First-principles data

At the r2SCAN+rVV10 level, Na3LiF2 (R-3m, rhombohedral) shows a volumetric mass density of 1.84 g cm⁻³, an energy relative to competing phases of 175 meV per atom, a cohesive energy Ec of 3.02 eV atom⁻¹ and an electronic DOS g(EF) of 0.13 per eV per atom.
According to r2SCAN, RhSbAs (P2_1/c, monoclinic) (remark: without LO-TO splitting) has a highest phonon wavenumber at q = 0 (without LO–TO splitting) of 273 1/cm.